DFT results

Within r2SCAN, Ga12O17S (space group Cm, #8) is found to have a cell volume per atom of 10.9 Å³/atom. Within HSE06, ErGaS3 (space group Ama2, #40) (remark: 4f levels left out) is found to have a computed smallest valence-to-conduction band separation at the same k-point of 2.88 eV and a computed E_gap with SO coupling of 2.86 eV. Within r2SCAN, Sc6Hf2C7 (space group Fm-3m) is found to have a K_0 of 158 GPa. Within r2SCAN, NbOsBe2 (space group Fm-3m, #225) is found to have a ρ of 10.52 g cm⁻³, an E_compound − E_competing phases of 356 meV per atom, a cohesion energy of 5.66 eV per atom and a D(E_F) of 0.29 per eV per atom. Within r²SCAN+rVV10, Hg2InBi5 (space group Cm, #8) is found to have a magnetization M of 0.00 Bohr magnetons per atom. Within r2SCAN, CuHgBe5AlTe8 (space group P-42m, #111) is found to have a formation energy from the elements of -0.38 eV per atom. TaSiTe (space group P4/nmm, #129) was studied in r2SCAN, where its cell volume per atom equals 21.6 Å³/atom. Within r²SCAN+rVV10, PdSnTe4 (space group P2/m, #10) is found to have a ρ of 7.44 g cm⁻³, a cohesion energy of 3.24 eV per atom and a D(E_F) of 0.423 per eV per atom. B10O9N4 (space group Amm2, #38) was studied in r²SCAN+rVV10 (remark: no self-trapped carrier was found), where its self-trapping energy E_ST of a hole equals 0.00 eV. A neutral N vacancy in Ti3ON3 (space group I-43m) (N-rich) was studied in r2SCAN, where its defect formation energy equals 2.95 eV. The (001) surface of Ga6Te5Se (space group Cmc2_1, #36) was studied in r²SCAN+rVV10, where its E_surf equals 0.12 J m-2. Within r2SCAN, LLGG (La3Lu2Ga3O12) (space group Ia-3d, #230) is found to have a K_0 of 145 GPa. InTi8Si15O47F (space group P1, #1) was studied in r²SCANh, where its computed VBM–CBM gap equals 4.37 eV. When V2O5 (Pmmn) is measured, the bulk modulus is 50 GPa. alpha-vanadia was studied in r²SCAN+D4, where its K_0 equals 74 GPa. NaNdMnWO6 (space group Pc, #7) was studied in HSE06, where its ρ equals 6.80 g cm⁻³ and its E_compound − E_competing phases equals 37 meV per atom. Within r2SCAN, La4Nb6O19 (space group I222, #23) is found to have a magnetization M of 0.00 Bohr magnetons per atom. Within r2SCAN, the (100) surface of Sc4Ru3In (space group P4/mmm) is found to have a work function of 3.91 eV. Within PBEsol, KCrP (space group P4/nmm, #129) (compare: mixture) is found to have an E_g (PBEsol) of 0.00 eV. The (010) surface of magnesium tin nitride (MgSnN2) (space group Pna2_1, #33) (slab: large) was studied in r2SCAN, where its H adsorption energy with the functional used in this calculation equals -1.60 eV. Within r2SCAN, MgSc2O4 (space group Fd-3m, #227) is found to have a self-trapping energy E_ST of a hole of 0.44 eV and a position of the hole polaron level relative to the valence band edge of 1.57 eV. Li3Al2H9 (space group P6_3/m, #176) was studied in HSE06, where its computed VBM–CBM gap equals 4.41 eV. Within r2SCAN, AgReO3 (space group F-43m, #216) is found to have a K_0 of 150 GPa. Within r2SCAN, interstitial He in Sc6(CN2)3N4 (space group C2/m) is found to have a binding energy for single-He insertion of -0.52 eV, a volume change on inserting one He atom of 2.9 Å^3 and a net cell magnetic moment change ΔM for one added He atom of 0.00 Bohr magnetons. PbMn2Ti3O12 (space group P-42_1m, #113) was studied in r²SCAN+U, where its shear modulus μ equals 104 GPa and its E equals 269 GPa. The (102) surface of NaWO3 (space group P4/mbm, #127) was studied in r2SCAN, where its E_surf equals 1.41 J m-2. Within r2SCAN, Rh2Pd5Au6Hg2Cd12 (space group Cmmm) is found to have a magnetization M of 0.00 Bohr magnetons per atom. Within r²SCAN+rVV10, Na2PdPtIn (space group Imm2, #44) is found to have a cell volume per atom of 21.1 Å³/atom. Ba3Sc2HfO8 (space group P4/mmm) was studied in HSE06, where its computed VBM–CBM gap equals 3.16 eV. SrCaO2 (space group P4/mmm, #123) was studied in r²SCAN0, where its computed smallest valence-to-conduction band separation at the same k-point equals 6.02 eV, its ρ equals 4.30 g cm⁻³ and its E_compound − E_competing phases equals 55 meV per atom. Within r2SCAN, the (001) surface of Zr3GaBiN2 (space group P2_1/m, #11) (slab: large) is found to have a DFT-r2SCAN CO adsorption energy of -0.59 eV. MgIn3SiAs4P (space group C222, #21) was studied in r2SCAN, where its cell volume per atom equals 25.7 Å³/atom. SrAgSF (space group P4/nmm, #129) was studied in r²SCAN+rVV10, where its shear modulus μ equals 34 GPa and its E equals 87 GPa.